DFT results

cubic ZrV$_{2}$O$_{7}$ in Pa$\bar{3}$, Ti$_\text{V}$ center, 1 in 8
functional: PBEsol
net spin magnetic moment per cell: 1.001 μ_B
maximum spin magnetic moment on a single atom: 0.143 μ_B

SrMnP in P4/nmm, Cr substituting for Mn, 1 in 8
functional: r²SCAN
net spin magnetic moment per cell: 16.39 μ_B

MnCo$_{2}$Ge in Fm$\bar{3}$m, Au$_\text{Ge}$ center, 1 in 8
functional: SevenNet-0 (machine-learned potential)
energy of substitution: 1.73 eV

(110)-oriented PdCuZnAl surface in P4mm, 8.6 Å film
functional: r2SCAN+D3(BJ)
surface energy: 1.69 J/m2